1. amorphous HfO$_2$ with 6.7 OH per 100 Å² of surface, reaction C4H9S* → C4H8 + S* + H* at a full inhibitor layer of butanethiol (bound by BuSH + OH* → C4H9S* + H2O; 3.3 per nm²), cell footprint 1.19 nm²: transition-state theory on optB88-vdW//r²SCAN+rVV10 (remark: r2SCAN+rVV10 missed its lab check on layers' densities and losses; one patch of a glass that a learned potential made; with estimated vibrations) lg(r$_{net}$ / s⁻¹) per site, competing pathways excluded, T = 150 °C -9.7, lg(r$_{net}$ / s⁻¹) per site, competing pathways excluded, T = 250 °C -5.4, lg(r$_{net}$ / s⁻¹) per site, competing pathways excluded, T = 350 °C -2.5, lg(r$_{net}$ / s⁻¹) per site, competing pathways excluded, T = 450 °C -0.4
2. NH$_2$/NH-terminated amorphous Si$_3$N$_4$ (4.3 NH$_2$/nm², 4.3 NH/nm²), reaction Ru(tmm)(CO)3 → Ru(tmm)(CO)2* + CO (Ru(tmm)(CO)3 = tricarbonyl(trimethylenemethane)ruthenium) at a full inhibitor layer of butanoic acid (bound by nPrCOOH + NH2* → C4H7O2* + NH3; 4.3 per nm²), less one molecule per cell,, A = 1.16 nm², P = 10 Pa: transition-state theory on optB88-vdW//r²SCAN+rVV10 (remark: not checked against measurements; its edge-sharing tetrahedra may be unusually reactive; one patch of a glass that a learned potential made; the slab has a lower form; with estimated vibrations) lg(r$_{net}$ / s⁻¹) per site, competing pathways excluded, T = 150 °C -16.9, lg(r$_{net}$ / s⁻¹) per site, competing pathways excluded, T = 250 °C -13.7, lg(r$_{net}$ / s⁻¹) per site, competing pathways excluded, T = 350 °C -11.5
3. bare Ru(0001), reaction Hf(MeCp)2Me(OMe) → Hf(MeCp)2(OMe)* + Me* (Hf(MeCp)2Me(OMe) = methoxo(methyl)bis(methylcyclopentadienyl)hafnium) at a full inhibitor layer of ethanol (bound by EtOH → C2H5O* + ½ H2; 5.7 per nm²), 1.57 nm² cell, gas at 10 Pa: transition-state theory on rev-vdW-DF2//r²SCAN+rVV10 (remark: not checked against measurements; a product has no bond to the surface, and might desorb; an unconfirmed saddle; the inhibitors move aside, over an unknown barrier; the product can fall back, so it assumes a further step that takes 1 s; with estimated vibrations) lg(r$_{net}$ / s⁻¹) per site, competing pathways excluded, T = 150 °C -28.4, lg(r$_{net}$ / s⁻¹) per site, competing pathways excluded, T = 250 °C -23.9, lg(r$_{net}$ / s⁻¹) per site, competing pathways excluded, T = 350 °C -22.1
4. amorphous Al$_2$O$_3$ with 7.2 OH per 100 Å² of surface, reaction O-H* + AlMe2(OiPr) → O-AlMe(OiPr)* + CH4 (AlMe2(OiPr) = isopropoxodimethylaluminium) at a full inhibitor layer of bis(dimethylamino)dimethylsilane (bound by SiMe2(NMe2)2 + H* → SiC4H12N* + C2H7N; 1.8 per nm²), A = 1.11 nm², P = 10 Pa: transition-state theory on rev-vdW-DF2//r²SCAN+rVV10 (remark: not checked against measurements; one patch of a glass that a learned potential made; the slab has a lower form; with estimated vibrations) lg(r$_{net}$ / s⁻¹) per site, competing pathways excluded, T = 150 °C 1.6, lg(r$_{net}$ / s⁻¹) per site, competing pathways excluded, T = 250 °C 2.6, lg(r$_{net}$ / s⁻¹) per site, competing pathways excluded, T = 350 °C 1.6
5. methylated amorphous SiO2 (a model of SiOCH), with 2.8 Si-CH3 and 1.4 OH per nm², reaction O-H* + CoCp2 → O-Co(C5H5)* + CpH (CoCp2 = bis(cyclopentadienyl)cobalt), 1.45 nm² cell, gas at 10 Pa: transition-state theory on r²SCAN+rVV10 (remark: this method missed its lab check on sticking probabilities; a spin crossing wasn't calculated; its electronic state is in doubt; one patch of a glass that a learned potential made; the slab may have a lower form) lg(r$_{net}$ / s⁻¹) per site, competing pathways excluded, T = 150 °C -6.7, lg(r$_{net}$ / s⁻¹) per site, competing pathways excluded, T = 250 °C -5.5, lg(r$_{net}$ / s⁻¹) per site, competing pathways excluded, T = 350 °C -4.6, lg(r$_{net}$ / s⁻¹) per site, competing pathways excluded, T = 450 °C -4.0
6. bare Mo(110) surface, reaction MoO2(acac)2 → C10H13MoO6* + H* (by C-H scission; MoO2(acac)2 = bis(acetylacetonato)dioxomolybdenum) at a full inhibitor layer of acetylacetone (enol) (bound by Hacac → C5H7O2* + ½ H2; 3.3 per nm²), A = 1.54 nm², P = 10 Pa: transition-state theory on r²SCAN+rVV10 (remark: not checked against measurements; a product has no bond to the surface, and might desorb; an unconfirmed saddle; with estimated vibrations) lg(r$_{net}$ / s⁻¹) per site, competing pathways excluded, T = 150 °C -19.5, lg(r$_{net}$ / s⁻¹) per site, competing pathways excluded, T = 250 °C -16.8, lg(r$_{net}$ / s⁻¹) per site, competing pathways excluded, T = 350 °C -14.9
7. bare TiN(100), reaction TiCl4 → TiCl3* + Cl*, 1.16 nm² cell, gas at 10 Pa: transition-state theory on r²SCAN+rVV10 (remark: this method missed its lab check on sticking probabilities; a structure isn't fully relaxed; the path was followed in a higher electronic state; the product can fall back, so it assumes a further step that takes 1 s) lg(r$_{net}$ / s⁻¹) per site, competing pathways excluded, T = 150 °C -10.8, lg(r$_{net}$ / s⁻¹) per site, competing pathways excluded, T = 250 °C -8.5, lg(r$_{net}$ / s⁻¹) per site, competing pathways excluded, T = 350 °C -6.9, lg(r$_{net}$ / s⁻¹) per site, competing pathways excluded, T = 450 °C -5.8
8. bare W(110) surface, reaction [C2H3O2]* + HfCp2Me2 → Me* + [C2H3O2]Hf(C5H5)2Me* (HfCp2Me2 = bis(cyclopentadienyl)dimethylhafnium) at a full inhibitor layer of acetic acid (bound by AcOH → C2H3O2* + ½ H2; 7.4 per nm²), A = 1.48 nm², P = 10 Pa: transition-state theory on optB88-vdW//r²SCAN+rVV10 (remark: not checked against measurements; from a constrained structure, not a true saddle; the final products' energy is unknown; with estimated vibrations) lg(r$_{net}$ / s⁻¹) per site, competing pathways excluded, T = 150 °C -82.7, lg(r$_{net}$ / s⁻¹) per site, competing pathways excluded, T = 250 °C -67.6, lg(r$_{net}$ / s⁻¹) per site, competing pathways excluded, T = 350 °C -57.4
9. bare Cu(111) surface, reaction Ta(NMe2)5 → Ta(NMe2)4* + NMe2* (Ta(NMe2)5 = pentakis(dimethylamido)tantalum), A = 0.88 nm², P = 10 Pa: transition-state theory on optB88-vdW//r²SCAN+rVV10 (remark: r2SCAN+rVV10 missed its lab check on sticking probabilities; crowded by its periodic images; the product can fall back, so it assumes a further step that takes 1 s; with estimated vibrations) lg(r$_{net}$ / s⁻¹) per site, competing pathways excluded, T = 150 °C -8.6, lg(r$_{net}$ / s⁻¹) per site, competing pathways excluded, T = 250 °C -8.6, lg(r$_{net}$ / s⁻¹) per site, competing pathways excluded, T = 350 °C -9.6, lg(r$_{net}$ / s⁻¹) per site, competing pathways excluded, T = 450 °C -10.3